| Formula | Symmetry | System | Method | Remark | net spin moment [Bohr magnetons per atom] |
|---|---|---|---|---|---|
| CrCd3 | Pm-3m | - | DFT (r2SCAN) | not the ground state | 1.0 |
| NpCl3 | P63/m | +1% uniaxial strain along [0001] | AM05+U+SOC | - | 0.9 |
| F4MnZn | C2/c, monoclinic | - | DFT-PBEsol | - | 0.8 |
| Fe7Ge6Zr4 | Im-3m, cubic | +4.5% equibiaxial strain in (001) | SOGGA11 | doubtful | 0.4 |